r²SCAN predicts that a pair made of a Li interstitial and In on the Hf site in monoclinic hafnium oxide [P21/c, No. 14] (q = 0) (remark: such values missed their lab check) has an O 1s BE(defective) − BE(pristine), initial state only, 2-atom mean for the lower-valued of 2 kinds of site at 1.8 Å from the defect centre of -0.11 eV, an initial-state O 1s core-level binding energy shift relative to the pristine crystal for an atom 1.8 Å from the defect center (higher value of 2 inequivalent site types at that distance) of 0.01 eV, a ΔEB(O 1s) w.r.t. perfect bulk (initial-state approx., 1 atom, 2.4 Å from defect center) of -0.33 eV, a ΔEB(O 1s) w.r.t. perfect bulk (initial-state approx., 1 atom, 2.8 Å from defect center) of 0.17 eV, an oxygen 1s initial-state core-level shift (CLS) in binding energy with respect to the pristine crystal, for the one atom with the lower value among 2 inequivalent types 2.9 Å from the center of the defect of -0.13 eV and an initial-state O 1s core-level binding energy shift relative to the pristine crystal for an atom 2.9 Å from the defect center (higher value of 2 inequivalent site types at that distance) of 0.11 eV.